DFT results

* AuO2 (space group P42/mnm): r²SCAN density of states within about 0.2 eV of the Fermi level 0.285 states/eV per atom
* tetragonal ordered Hf0.2Ti0.8N (space group No. 87), under uniaxial strain of -2.4% in the [100] direction, other dimensions fixed: PBEsol density of states within about 0.2 eV of the Fermi level 0.402 states/eV per atom
* orthorhombic CoFeNi (space group No. 44), [010] axis strained uniaxially by +1%: LDA density of states within about 0.2 eV of the Fermi level 1.083 states/eV per atom, mean Fermi velocity 2.599 10⁵ m/s, spin polarisation near the Fermi level -71.55 %, largest spin moment on one atom 2.654 μB
* iron dibromide, two-dimensional structure: PBE density of states within about 0.2 eV of the Fermi level 0.967 states/eV per atom, spin polarisation near the Fermi level -100 %, largest spin moment on one atom 3.496 μB
* cubic Cd3O4Sr (space group No. 221), with the lattice vectors of SrEu3O4: PBE (remark: doubtful) density of states within about 0.2 eV of the Fermi level 0.044 states/eV per atom
* tetragonal copper dichloride (space group No. 123): PBE+D3 (remark: doubtful) density of states within about 0.2 eV of the Fermi level 0.541 states/eV per atom
* α-Sn (space group Fd-3m), +1% biaxial strain in the (001) plane, other dimensions held: PBEsol density of states within about 0.2 eV of the Fermi level 0.073 states/eV per atom, energy relative to the unstrained cell 1.473 meV/atom, mean in-plane stress, positive in tension 0.891 GPa
* trigonal AlB3N2P2 (space group No. 156), external pressure of 1 GPa: r2SCAN+rVV10 density of states within about 0.2 eV of the Fermi level 0.152 states/eV per atom
* Ni5Au2 (space group C2/m), -3% biaxial strain in the (001) plane, other dimensions held: PBEsol density of states within about 0.2 eV of the Fermi level 1.656 states/eV per atom, spin polarisation near the Fermi level -77.29 %, largest spin moment on one atom 0.533 μB
* CdO (space group Fm-3m): LDA density of states within about 0.2 eV of the Fermi level 0.041 states/eV per atom
* cubic antimony dioxide (space group No. 225): PBEsol density of states within about 0.2 eV of the Fermi level 0.480 states/eV per atom, mean Fermi velocity 3.805 10⁵ m/s, energy relative to the C2/c structure 388.8 meV/atom
* trigonal AsBrV (space group No. 156), under uniaxial strain of +2% in the [1-100] direction, other dimensions fixed: optB88-vdW density of states within about 0.2 eV of the Fermi level 0.702 states/eV per atom, mean Fermi velocity 1.781 10⁵ m/s, spin polarisation near the Fermi level 45.48 %, largest spin moment on one atom 0.862 μB
* Co4HfZrSi4 (space group Cmmm), +2.25% shear strain between [001] and [100]: PBEsol density of states within about 0.2 eV of the Fermi level 0.525 states/eV per atom, energy relative to the unstrained cell 1.982 meV/atom, shear stress 2.152 GPa
* tetragonal AgLaSb2 (space group No. 129), +2.4% biaxial strain parallel to (100): r²SCAN density of states within about 0.2 eV of the Fermi level 0.189 states/eV per atom, mean in-plane stress, positive in tension 2.450 GPa
* CsCl-type ruthenium monosilicide (space group No. 221): r²SCAN (remark: doubtful) density of states within about 0.2 eV of the Fermi level 0.102 states/eV per atom
* rhombohedral In2NSb (space group No. 160): PBE+D4 density of states within about 0.2 eV of the Fermi level 0.419 states/eV per atom